r²SCAN+SOC run on AuBrCs3I (No. 44) finished: mixing energy relative to Cs3AuI2 and Cs3AuBr2 in the Immm structure = 4.019 meV atom⁻¹